BEEF-vdW gives CrFe2Al (P4/mmm) an average DOS within approximately ±0.4 eV of the Fermi level of 1.146 states/eV per atom, a spin polarization near the Fermi level of 38.57 % and a maximum atom-resolved spin moment of 0.862 Bohr magnetons.
HSEsol gives Ga2AlInP3As (Cm) a mixing energy relative to Ga2Al2P3As and Ga2In2P3As in the Cmm2 structure of 5.116 meV/atom.
HSEsol+SOC gives the (010) surface plane of Pb2Cd2S3Te (Cm) (4.1 Å film) (remark: doubtful: the cells may differ in a second way, such as a distortion that only some of them made, so their differences needn't come from the stated change) a computed bandgap energy of 2.63 eV.
PET-OMat-S+D3(BJ) (machine-learned potential) predicts that the (010) surface plane of MgZn2SSe2 (Imm2) (10.0 Å film) has a γ_surf of 0.63 J/m2.
HSE06 predicts that Pb substituting for Si (site 1 of 8) in GeSi8C (R3m) (1 in 32) has an average DOS within approximately ±0.4 eV of the Fermi level of 0.052 states/eV per atom.
r2SCAN predicts that CaAg2SnS4 (I-42m) has an average volume per atom of 25.6 Å^3/atom.
optB88-vdW gives the (001) surface plane of KHgS (C2/m) (14.2 Å film) (remark: doubtful: it includes the strain energy of another functional's geometry) a γ_surf of 0.29 J/m2.
r2SCAN gives Pb4Sn4S4TeSe3 (Cm) a unit-cell parameter a of 27.85 angstrom, a b of 4.267 angstrom, a cell parameter along the c axis of 7.595 angstrom and an interaxial angle β in the conventional cell of 94.60 °.
SevenNet-l3i5 (machine-learned potential) gives neutral interstitial hafnium in HfZr2Pt4Sb4 (I-42m) (33-atom cell, from the pure elements) an energy of formation of -2.25 eV.
PET-OMat-S (machine-learned potential) predicts that MgY4Te5 (I4/m) has a single-crystal elastic constant C44 of 11.60 GPa, a ν_VRH of 0.334, a longitudinal wave velocity of the polycrystalline aggregate of 3.728 km/s, a shear sound speed (polycrystalline) of 1.861 km/s and a Debye temperature from elastic constants of 202.4 K.
r²SCAN+D3(BJ) predicts that a neutral Sb vacancy (site 1 of 6) in In5Ga2AsSb6 (Cm) (42-atom cell, from the pure elements) (remark: doubtful) has an energy of formation of 2.27 eV.
PBEsol+SOC gives CsPrS2 (R-3m) a net magnetic moment μ of 0.49 μ_B/atom.
r²SCAN-L gives YRu2GeSi (I4mm) an average DOS within approximately ±0.2 eV of the Fermi level of 0.490 states/eV per atom.
HSE06 predicts that the (100) surface of Ca2Pd3Sb2 (C2/m) (14.9 Å film) has a computed bandgap energy of 0.00 eV.
PBEsol gives a hafnium atom occupying an yttrium lattice site in lithium yttrium fluoride (LiYF4) (I4_1/a) (1 in 4) a computed largest Eg near the Fermi energy of 7.028 eV and a computed highest occupied to lowest unoccupied eigenvalue gap of 0.735 eV. Measurements on undoped LiYF4 (I41/a) find a band gap of 10.48 eV.
HSE06 gives In substituting for Ir in D019 WIr3 (P63/mmc) (1 in 18) an average DOS within approximately ±0.4 eV of the Fermi level of 0.443 states/eV per atom.
PBEsol gives the (100) surface plane of GaAl4Sb5 (I-4m2) (4.4 Å film) an IP of 5.11 eV.
PBEsol predicts that Co substituting for Si in B20 NiSi (P213) (1 in 16) has an average DOS within approximately ±0.4 eV of the Fermi level of 0.361 states/eV per atom.
r²SCAN+SOC gives the (11-20) surface of BaPd2Ga (R-3m) (4.4 Å film) (remark: doubtful) an average DOS within approximately ±0.2 eV of the Fermi level of 0.636 states/eV per atom.
r2SCAN gives a (101) film of V6Ga2C (about 9 Å thick (on the ordered crystal's own axes), with Nb for the outermost V) a computed bandgap energy of 0.00 eV.
PBEsol predicts that a cobalt atom occupying a palladium lattice site in BaLaPd2Ga2 (P-3m1) (1 in 8) has a substitution energy E_sub of 1.35 eV.
LDA gives a phosphorus atom occupying a tellurium lattice site (site 1 of 3) in Sn5Te6 (C2/m) (1 in 18) (remark: doubtful: it includes the strain energy of another functional's geometry) a substitution energy E_sub of 0.84 eV.
HSE12s+SOC gives neutral carbon at an interstitial site in Mg4Bi3 (I-43d) (28-atom cell) an average DOS within approximately ±0.4 eV of the Fermi level of 0.223 states/eV per atom.
HSE06 gives Pd2AgS3 (P-3m1) a computed largest Eg near the Fermi energy of 0.539 eV and a computed highest occupied to lowest unoccupied eigenvalue gap of 0.539 eV.